formula; space group; case; method; remark; net spin magnetization integrated over the cell [μ_B]
TaFe2; Fd-3m; neutral Fe-on-Ta antisite, 24-atom cell; PBE; doubtful; 23.44